Formula, Symmetry, Method, Magnetic moment [μB/atom]
monoclinic MgNaRb13Ge16, P2_1/c, HSEsol, 0.00